Relaxed structures from a DFT study of PH3 adsorbed on AlN(0001), with OH on three in four of the top Al atoms and H2O on the rest

They can include metastable forms and reference structures, such as a clean host or a free molecule. Learned potentials proposed many of the starting structures, and made any amorphous part.

A slab (Al48H27N48O12P), relaxed in r2SCAN+rVV10 with the first 57 atoms held:
136
Lattice="10.7517 0 0 -5.3759 9.3113 0 0 0 28" pbc="T T F"
H 1.787 0.009 5.001
H -0.886 1.552 5
H 1.787 3.095 5.001
H 7.163 3.113 5
H 4.49 4.656 5.001
H 1.786 6.216 5.001
H 7.163 6.199 5.001
H -0.886 7.76 5.001
H 1.787 9.302 5.001
N 7.169 0.002 6.023
N 4.48 1.552 6.023
N 9.854 1.552 6.022
N 1.793 3.105 6.023
N 7.169 3.102 6.023
N -0.896 4.656 6.023
N 4.478 4.656 6.023
N -3.583 6.209 6.023
N 1.793 6.206 6.023
N -0.898 7.76 6.023
N 4.48 7.759 6.023
N -3.583 9.31 6.023
Al 3.62 0.064 6.588
Al 0.896 1.552 6.617
Al 6.199 1.552 6.587
Al 3.621 3.04 6.587
Al -1.756 3.167 6.588
Al 0.823 4.655 6.587
Al 6.272 4.655 6.618
Al -1.755 6.144 6.587
Al 3.62 6.271 6.587
Al 0.896 7.76 6.617
Al 6.199 7.759 6.587
Al 3.621 9.248 6.588
N 3.584 0 8.482
N 8.96 0 8.482
N 0.896 1.552 8.482
N 6.272 1.552 8.482
N -1.792 3.104 8.482
N 3.584 3.104 8.482
N 0.896 4.656 8.482
N 6.272 4.656 8.482
N -1.792 6.207 8.482
N 3.584 6.207 8.482
N -4.48 7.759 8.482
N 0.896 7.759 8.482
Al 1.792 0 9.071
Al 7.168 0 9.071
Al -0.896 1.552 9.071
Al 4.48 1.552 9.071
Al 1.792 3.104 9.071
Al 7.168 3.104 9.071
Al -0.896 4.656 9.071
Al 4.48 4.656 9.071
Al -3.584 6.207 9.071
Al 1.792 6.207 9.071
Al -0.896 7.759 9.071
Al 4.48 7.759 9.071
N 1.782 0.009 10.946
N 9.849 1.555 10.943
N 7.161 3.11 10.95
N -3.578 6.198 10.946
N 4.484 7.753 10.944
N 4.482 1.555 10.953
N 1.795 3.109 10.961
N -0.884 4.65 10.956
N 4.484 4.653 10.955
N 1.786 6.21 10.964
N -0.895 7.762 10.956
N 1.79 9.305 10.955
Al 3.575 0.01 11.545
Al 6.276 7.749 11.546
Al 0.882 1.566 11.557
Al 6.274 1.556 11.565
Al 3.589 3.104 11.587
Al 8.951 3.108 11.57
Al 0.9 4.654 11.605
Al 6.272 4.658 11.586
Al -1.785 6.194 11.559
Al 3.588 6.205 11.569
Al 0.894 7.759 11.575
Al 3.593 9.304 11.552
N 3.55 0.008 13.426
N 6.281 1.542 13.447
N 0.86 1.564 13.426
N 8.937 3.109 13.44
N -1.766 6.195 13.434
N 3.59 6.211 13.442
N -4.459 7.749 13.416
N 3.594 9.289 13.424
N 3.602 3.092 13.476
N 0.913 4.655 13.516
N 6.276 4.671 13.466
N 0.876 7.772 13.477
Al 1.754 0.011 13.96
Al 7.187 0.004 14.003
Al 9.817 1.553 14.046
Al -0.926 7.762 13.978
Al 4.489 1.526 14.069
Al 1.801 3.071 14.093
Al 7.154 3.107 14.089
Al -0.902 4.631 14.097
Al 4.482 4.668 14.084
Al -3.561 6.215 14.065
Al 1.813 6.226 14.083
Al 4.505 7.75 14.053
O 1.522 0.061 15.793
O 4.566 1.143 15.792
O 9.58 1.418 15.781
O 1.783 2.703 15.813
O 6.895 3.05 15.822
O -1.131 4.472 15.825
O 4.362 4.8 15.83
O -3.353 6.42 15.815
O 1.941 6.511 15.823
O -1.15 7.884 15.808
O 4.73 7.881 15.803
O 2.037 9.134 15.835
H -2.04 7.463 16.036
H 2.11 8.143 16.044
H -4.72 8.883 16.018
H 8.25 0.309 16.094
H 1.5 1.027 16.066
H -1.099 8.87 16.051
H -1.037 2.252 16.249
H -2.879 5.659 16.184
H 2.695 6.038 16.207
H 4.983 7.042 16.211
H 5.314 1.551 16.251
H 2.497 3.076 16.34
H 5.071 4.34 16.298
H 7.651 3.282 16.367
H -0.539 4.863 16.482
H 0.703 7.279 18.403
P 0.543 5.876 18.479
H 1.928 5.612 18.613
H 0.308 5.869 19.88

A slab (Al48H27N48O12P), relaxed in r2SCAN+rVV10 with the first 57 atoms held:
136
Lattice="10.7517 0 0 -5.3759 9.3113 0 0 0 28" pbc="T T F"
H 1.787 0.009 5.001
H -0.886 1.552 5
H 1.787 3.095 5.001
H 7.163 3.113 5
H 4.49 4.656 5.001
H 1.786 6.216 5.001
H 7.163 6.199 5.001
H -0.886 7.76 5.001
H 1.787 9.302 5.001
N 7.169 0.002 6.023
N 4.48 1.552 6.023
N 9.854 1.552 6.022
N 1.793 3.105 6.023
N 7.169 3.102 6.023
N -0.896 4.656 6.023
N 4.478 4.656 6.023
N -3.583 6.209 6.023
N 1.793 6.206 6.023
N -0.898 7.76 6.023
N 4.48 7.759 6.023
N -3.583 9.31 6.023
Al 3.62 0.064 6.588
Al 0.896 1.552 6.617
Al 6.199 1.552 6.587
Al 3.621 3.04 6.587
Al -1.756 3.167 6.588
Al 0.823 4.655 6.587
Al 6.272 4.655 6.618
Al -1.755 6.144 6.587
Al 3.62 6.271 6.587
Al 0.896 7.76 6.617
Al 6.199 7.759 6.587
Al 3.621 9.248 6.588
N 3.584 0 8.482
N 8.96 0 8.482
N 0.896 1.552 8.482
N 6.272 1.552 8.482
N -1.792 3.104 8.482
N 3.584 3.104 8.482
N 0.896 4.656 8.482
N 6.272 4.656 8.482
N -1.792 6.207 8.482
N 3.584 6.207 8.482
N -4.48 7.759 8.482
N 0.896 7.759 8.482
Al 1.792 0 9.071
Al 7.168 0 9.071
Al -0.896 1.552 9.071
Al 4.48 1.552 9.071
Al 1.792 3.104 9.071
Al 7.168 3.104 9.071
Al -0.896 4.656 9.071
Al 4.48 4.656 9.071
Al -3.584 6.207 9.071
Al 1.792 6.207 9.071
Al -0.896 7.759 9.071
Al 4.48 7.759 9.071
N 1.782 0.008 10.947
N 9.848 1.556 10.944
N 7.172 6.197 10.946
N 4.484 7.755 10.946
N 4.484 1.554 10.955
N 1.797 3.106 10.958
N 7.16 3.109 10.95
N -0.883 4.65 10.954
N 4.482 4.654 10.955
N 1.788 6.212 10.962
N -0.896 7.762 10.955
N 1.79 9.305 10.957
Al 3.576 0.01 11.547
Al 6.277 7.749 11.548
Al 0.881 1.565 11.559
Al 6.276 1.556 11.57
Al 3.59 3.103 11.587
Al 8.951 3.11 11.569
Al 0.904 4.653 11.595
Al 6.269 4.657 11.585
Al -1.787 6.194 11.557
Al 3.587 6.206 11.57
Al 0.893 7.758 11.574
Al 3.592 9.306 11.555
N 3.551 0.006 13.427
N 0.858 1.564 13.428
N 8.937 3.116 13.438
N -1.771 6.192 13.43
N 3.589 6.215 13.444
N -4.458 7.748 13.421
N 3.593 9.294 13.43
N 6.287 1.542 13.457
N 3.603 3.089 13.476
N 0.924 4.652 13.496
N 6.269 4.669 13.464
N 0.873 7.769 13.476
Al 1.755 0.012 13.962
Al -0.93 7.758 13.979
Al 1.811 9.309 14.006
Al 4.49 1.524 14.076
Al 9.813 1.562 14.05
Al 1.802 3.072 14.089
Al 7.157 3.118 14.09
Al -0.889 4.634 14.086
Al 4.478 4.668 14.085
Al -3.564 6.207 14.062
Al 1.81 6.22 14.073
Al 4.505 7.753 14.056
O 1.518 0.066 15.796
O 4.534 1.132 15.794
O 9.557 1.478 15.786
O 1.798 2.711 15.814
O 6.913 3.186 15.826
O -0.978 4.489 15.822
O 4.36 4.8 15.829
O -3.366 6.4 15.816
O 1.896 6.49 15.821
O -1.193 7.819 15.805
O 4.709 7.904 15.806
O 2.014 9.082 15.838
H -2.076 7.339 16.016
H 2.037 8.075 16.034
H -4.726 8.897 16.023
H 8.236 0.193 16.134
H 1.51 1.032 16.068
H -1.176 8.779 16.091
H -0.963 2.305 16.232
H -3.079 5.577 16.238
H 2.644 6.03 16.233
H 4.943 7.07 16.233
H 5.241 1.561 16.29
H 2.547 3.05 16.316
H 5.078 4.365 16.307
H 7.646 2.897 16.375
H -0.295 4.894 16.363
H 1.106 4.634 18.03
H -0.025 6.362 18.123
P 1.07 5.806 18.832
H 0.241 5.199 19.812

A slab (Al48H27N48O12P), relaxed in r2SCAN+rVV10 with the first 57 atoms held:
136
Lattice="10.7517 0 0 -5.3759 9.3113 0 0 0 28" pbc="T T F"
H 1.787 0.009 5.001
H -0.886 1.552 5
H 1.787 3.095 5.001
H 7.163 3.113 5
H 4.49 4.656 5.001
H 1.786 6.216 5.001
H 7.163 6.199 5.001
H -0.886 7.76 5.001
H 1.787 9.302 5.001
N 7.169 0.002 6.023
N 4.48 1.552 6.023
N 9.854 1.552 6.022
N 1.793 3.105 6.023
N 7.169 3.102 6.023
N -0.896 4.656 6.023
N 4.478 4.656 6.023
N -3.583 6.209 6.023
N 1.793 6.206 6.023
N -0.898 7.76 6.023
N 4.48 7.759 6.023
N -3.583 9.31 6.023
Al 3.62 0.064 6.588
Al 0.896 1.552 6.617
Al 6.199 1.552 6.587
Al 3.621 3.04 6.587
Al -1.756 3.167 6.588
Al 0.823 4.655 6.587
Al 6.272 4.655 6.618
Al -1.755 6.144 6.587
Al 3.62 6.271 6.587
Al 0.896 7.76 6.617
Al 6.199 7.759 6.587
Al 3.621 9.248 6.588
N 3.584 0 8.482
N 8.96 0 8.482
N 0.896 1.552 8.482
N 6.272 1.552 8.482
N -1.792 3.104 8.482
N 3.584 3.104 8.482
N 0.896 4.656 8.482
N 6.272 4.656 8.482
N -1.792 6.207 8.482
N 3.584 6.207 8.482
N -4.48 7.759 8.482
N 0.896 7.759 8.482
Al 1.792 0 9.071
Al 7.168 0 9.071
Al -0.896 1.552 9.071
Al 4.48 1.552 9.071
Al 1.792 3.104 9.071
Al 7.168 3.104 9.071
Al -0.896 4.656 9.071
Al 4.48 4.656 9.071
Al -3.584 6.207 9.071
Al 1.792 6.207 9.071
Al -0.896 7.759 9.071
Al 4.48 7.759 9.071
N 1.782 0.008 10.947
N 9.848 1.556 10.944
N 7.172 6.197 10.946
N 4.484 7.755 10.947
N 4.485 1.554 10.955
N 1.797 3.105 10.957
N 7.161 3.109 10.951
N -0.883 4.65 10.953
N 4.481 4.654 10.955
N 1.788 6.212 10.961
N -0.896 7.762 10.955
N 1.79 9.305 10.958
Al 3.576 0.01 11.546
Al 6.276 7.748 11.548
Al 0.881 1.565 11.558
Al 6.277 1.556 11.572
Al 3.591 3.103 11.587
Al 8.952 3.111 11.57
Al 0.905 4.653 11.592
Al 6.268 4.657 11.585
Al -1.787 6.194 11.556
Al 3.587 6.207 11.572
Al 0.893 7.758 11.574
Al 3.592 9.307 11.556
N 3.552 0.006 13.426
N 0.857 1.562 13.427
N 8.94 3.119 13.441
N -1.772 6.192 13.428
N 3.587 6.216 13.447
N -4.459 7.747 13.421
N 3.593 9.295 13.431
N 6.288 1.542 13.46
N 3.604 3.089 13.476
N 0.926 4.65 13.49
N 6.267 4.668 13.464
N 0.872 7.768 13.476
Al 1.756 0.01 13.959
Al -0.932 7.757 13.98
Al 1.81 9.307 14.006
Al 4.49 1.524 14.078
Al 9.813 1.563 14.051
Al 1.803 3.07 14.085
Al 7.158 3.119 14.091
Al -0.885 4.638 14.085
Al 4.477 4.668 14.086
Al -3.565 6.205 14.061
Al 1.807 6.217 14.074
Al 4.504 7.754 14.056
O 1.521 0.061 15.793
O 4.527 1.127 15.793
O 9.55 1.483 15.786
O 1.791 2.697 15.807
O 6.928 3.207 15.827
O -0.927 4.526 15.826
O 4.359 4.807 15.83
O -3.374 6.393 15.815
O 1.861 6.476 15.826
O -1.2 7.812 15.803
O 4.703 7.905 15.808
O 2.007 9.059 15.837
H -2.076 7.323 16.018
H 2.01 8.047 16.027
H -4.723 8.894 16.021
H 8.234 0.149 16.139
H 1.517 1.03 16.062
H -1.188 8.769 16.096
H -0.961 2.304 16.237
H -3.115 5.564 16.242
H 4.936 7.065 16.227
H 5.214 1.565 16.308
H 2.513 3.047 16.34
H 5.064 4.361 16.314
H -0.219 4.966 16.306
H 2.588 6.003 16.258
H 7.631 2.842 16.371
H -0.161 3.456 18.244
H 0.334 1.46 18.308
P 0.833 2.663 18.872
H 0.075 2.509 20.064

A slab (Al48H27N48O12P), relaxed in r2SCAN+rVV10 with the first 57 atoms held:
136
Lattice="10.7517 0 0 -5.3759 9.3113 0 0 0 28" pbc="T T F"
H 1.787 0.009 5.001
H -0.886 1.552 5
H 1.787 3.095 5.001
H 7.163 3.113 5
H 4.49 4.656 5.001
H 1.786 6.216 5.001
H 7.163 6.199 5.001
H -0.886 7.76 5.001
H 1.787 9.302 5.001
N 7.169 0.002 6.023
N 4.48 1.552 6.023
N 9.854 1.552 6.022
N 1.793 3.105 6.023
N 7.169 3.102 6.023
N -0.896 4.656 6.023
N 4.478 4.656 6.023
N -3.583 6.209 6.023
N 1.793 6.206 6.023
N -0.898 7.76 6.023
N 4.48 7.759 6.023
N -3.583 9.31 6.023
Al 3.62 0.064 6.588
Al 0.896 1.552 6.617
Al 6.199 1.552 6.587
Al 3.621 3.04 6.587
Al -1.756 3.167 6.588
Al 0.823 4.655 6.587
Al 6.272 4.655 6.618
Al -1.755 6.144 6.587
Al 3.62 6.271 6.587
Al 0.896 7.76 6.617
Al 6.199 7.759 6.587
Al 3.621 9.248 6.588
N 3.584 0 8.482
N 8.96 0 8.482
N 0.896 1.552 8.482
N 6.272 1.552 8.482
N -1.792 3.104 8.482
N 3.584 3.104 8.482
N 0.896 4.656 8.482
N 6.272 4.656 8.482
N -1.792 6.207 8.482
N 3.584 6.207 8.482
N -4.48 7.759 8.482
N 0.896 7.759 8.482
Al 1.792 0 9.071
Al 7.168 0 9.071
Al -0.896 1.552 9.071
Al 4.48 1.552 9.071
Al 1.792 3.104 9.071
Al 7.168 3.104 9.071
Al -0.896 4.656 9.071
Al 4.48 4.656 9.071
Al -3.584 6.207 9.071
Al 1.792 6.207 9.071
Al -0.896 7.759 9.071
Al 4.48 7.759 9.071
N 1.782 0.008 10.947
N 9.848 1.556 10.944
N 7.172 6.197 10.946
N 4.484 7.755 10.946
N 4.484 1.554 10.955
N 1.797 3.105 10.957
N 7.16 3.109 10.951
N -0.883 4.65 10.953
N 4.482 4.654 10.955
N 1.788 6.212 10.962
N -0.896 7.762 10.955
N 1.79 9.305 10.958
Al 3.576 0.01 11.547
Al 6.277 7.749 11.549
Al 0.881 1.565 11.558
Al 6.276 1.556 11.571
Al 3.591 3.103 11.587
Al 8.951 3.11 11.569
Al 0.904 4.653 11.594
Al 6.269 4.657 11.585
Al -1.787 6.194 11.558
Al 3.587 6.207 11.57
Al 0.893 7.758 11.574
Al 3.592 9.307 11.556
N 3.551 0.006 13.427
N 0.857 1.563 13.427
N 8.938 3.118 13.439
N -1.771 6.191 13.431
N 3.588 6.216 13.445
N -4.458 7.747 13.422
N 3.593 9.295 13.431
N 6.288 1.542 13.458
N 3.605 3.09 13.475
N 0.925 4.651 13.494
N 6.268 4.669 13.464
N 0.872 7.769 13.477
Al 1.754 0.011 13.962
Al -0.932 7.758 13.98
Al 1.81 9.308 14.005
Al 4.491 1.524 14.077
Al 9.814 1.562 14.05
Al 1.804 3.071 14.087
Al 7.157 3.119 14.09
Al -0.887 4.635 14.086
Al 4.478 4.669 14.085
Al -3.565 6.205 14.062
Al 1.808 6.219 14.075
Al 4.504 7.753 14.056
O 1.519 0.065 15.795
O 4.528 1.132 15.794
O 9.557 1.489 15.788
O 1.805 2.697 15.809
O 6.92 3.198 15.826
O -0.952 4.493 15.824
O 4.357 4.811 15.828
O -3.373 6.394 15.816
O 1.881 6.484 15.825
O -1.199 7.813 15.805
O 4.702 7.904 15.807
O 2.011 9.069 15.837
H -2.077 7.326 16.019
H 2.024 8.058 16.027
H -4.725 8.899 16.026
H 8.236 0.168 16.136
H 1.513 1.034 16.065
H -1.186 8.769 16.098
H -0.966 2.326 16.218
H -3.113 5.565 16.242
H 2.622 6.015 16.238
H 4.941 7.067 16.226
H 5.223 1.567 16.302
H 2.565 3.002 16.318
H 5.059 4.363 16.317
H -0.269 4.926 16.343
H 7.634 2.86 16.371
H 1.23 5.019 18.034
H 0.157 3.309 18.457
P 1.42 3.846 18.81
H 0.927 4.457 19.993
